Calculated properties

Q: What does PBEsol+SOC give for the (110) surface of IrCr5 (space group P4/mmm) (4.0 Å film) (remark: doubtful)?
A: The calculated band-gap energy is 0.00 eV.

Task: estimate the sX-LDA result for the (001) surface of AuRbSeS2 (space group C2/c) (13.7 Å film).
Answer: calculated band-gap energy 2.20 eV